r2SCAN+rVV10 gives a CuCrO2(01-12)/ZnSe(110) stack a W_sep of 0.561 J/m2, a shortest film–substrate distance of 2.08 Å and a potential step due to the interface dipole of -0.347 eV.
r2SCAN+rVV10 predicts that a LiTl(110)/Hf2Si(211) stack has a W_sep of 1.97 J/m2, a shortest film–substrate distance of 2.61 Å and a work function difference (LiTl minus Hf2Si) of -0.475 eV.
r2SCAN+rVV10 gives an AuZn(110)/Ba2ZnAs2(010) stack (remark: this method failed a lab check: work of separation) a W_sep of 1.34 J/m2.
r2SCAN+rVV10 predicts that an Al(100)/AgScO2(01-12) stack (remark: this method failed a lab check: work of separation) has a W_sep of 1.84 J/m2.
r2SCAN+rVV10 predicts that a Ca2Al2O5(110)/MgS(100) stack has a W_sep of 0.987 J/m2, a shortest film–substrate distance of 1.94 Å and a potential step due to the interface dipole of -0.325 eV.
r2SCAN+rVV10 gives a Sc2Si2O7(110)/HfSe2(0001) stack a W_sep of 0.320 J/m2, a shortest film–substrate distance of 3.02 Å and a potential step due to the interface dipole of 0.430 eV.
r2SCAN+rVV10 predicts that an Ag(001)/CaF2(110) (fluorite structure) stack (remark: this method failed a lab check: a work of adhesion's change between two substrates) has a W_sep of 0.490 J/m2, an interfacial work of adhesion (bounded above by 2γ of the metal) of 0.489 J/m2 and a wetting angle of 129 °.
r2SCAN+rVV10 predicts that a Zn(0001)/V-terminated V2AlC(0001) (211 MAX structure) stack has a W_sep of 3.30 J/m2, an interfacial work of adhesion (bounded above by 2γ of the metal) of 1.15 J/m2, a wetting angle of 0 ° and an interlayer distance at the interface of 2.14 Å.
r2SCAN+rVV10 predicts that P63/mmc SrIn2P2(0001) on Pm-3m BaSnO3(100), fit 2 has a W_sep of 1.53 J/m2, a shortest film–substrate distance of 2.12 Å and a potential step due to the interface dipole of 0.427 eV.
r2SCAN+rVV10 gives a La2Zr2O7(110)/Si(110) stack a W_sep of 1.25 J/m2, a shortest film–substrate distance of 1.69 Å and a potential step due to the interface dipole of -1.98 eV.
r2SCAN+rVV10 gives a Ni3C(10-14)/LaMg3(111) stack a W_sep of 3.51 J/m2, a shortest film–substrate distance of 2.16 Å and a work function difference (Ni3C minus LaMg3) of 2.46 eV.
r2SCAN+rVV10 predicts that a SrMg2N2(10-11)/SrMg2As2(10-11) stack has a W_sep of 0.899 J/m2, a shortest film–substrate distance of 2.15 Å and a potential step due to the interface dipole of -0.630 eV.
r2SCAN+rVV10 predicts that a V3Sn(111)/Ti5Si4(100) stack, coincidence cell 2 has a W_sep of 4.50 J/m2, a shortest film–substrate distance of 2.40 Å and a work function difference (V3Sn minus Ti5Si4) of 0.218 eV.
r2SCAN+rVV10 gives I4/mcm Fe2B(101) on Imm2 Cu2GeTe3(010) a W_sep of 1.74 J/m2, a shortest film–substrate distance of 2.04 Å and a work function difference (Fe2B minus Cu2GeTe3) of -0.448 eV.
r2SCAN+rVV10 gives R-3m RbLaS2(10-14) on Fd-3m Si(110) a W_sep of 0.787 J/m2, a shortest film–substrate distance of 2.20 Å and a potential step due to the interface dipole of -2.13 eV.
r2SCAN+rVV10 predicts that Fm-3m Pt(100) on Fm-3m RbH(100) (remark: this method failed a lab check: work of separation) has a W_sep of 1.78 J/m2.
r2SCAN+rVV10 gives Pm-3m Ca3BiN(110) on I-42d CuInSe2(110) a W_sep of 1.12 J/m2, a shortest film–substrate distance of 2.16 Å and a potential step due to the interface dipole of -3.13 eV.
r2SCAN+rVV10 gives a V2MoO8(010)/TiO2(101) [I4_1/amd] stack, coincidence cell 2 a W_sep of 0.911 J/m2, a shortest film–substrate distance of 1.86 Å and a potential step due to the interface dipole of 0.975 eV.
r2SCAN+rVV10 gives I-4 ZnIn2Se4(100) on Cmme Pb2OClF(010) a W_sep of 0.861 J/m2, a shortest film–substrate distance of 2.33 Å and a potential step due to the interface dipole of 0.730 eV.
r2SCAN+rVV10 predicts that Fm-3m ScS(100) on Pnma ZrGe(010) has a W_sep of 1.48 J/m2, a shortest film–substrate distance of 2.71 Å and a work function difference (ScS minus ZrGe) of -0.615 eV.
r2SCAN+rVV10 predicts that a Cu(100)/Gd3NbO7(010) stack (remark: this method failed a lab check: work of separation) has a W_sep of 0.990 J/m2.
r2SCAN+rVV10 gives Fm-3m Li2O(111) on R-3m Al4C3(0001) a W_sep of 1.73 J/m2, a shortest film–substrate distance of 2.02 Å and a potential step due to the interface dipole of -3.21 eV.
r2SCAN+rVV10 predicts that an Ag(110)/SrZrN2(10-14) stack (remark: this method failed a lab check: work of separation) has a W_sep of 1.04 J/m2.
r2SCAN+rVV10 gives P-6m2 WC(10-10) on P4/mmm MnPd(001) a W_sep of 4.67 J/m2, a shortest film–substrate distance of 2.08 Å and a work function difference (WC minus MnPd) of 1.11 eV.